Computed values

compound, symmetry, theory, alloy formation enthalpy from the Fm-3m parent compounds NaCl and LiCl [meV per atom]
ordered Na0.25Li0.75Cl, "Pm-3m, cubic", PET-OMat-S (machine-learned potential), 32.20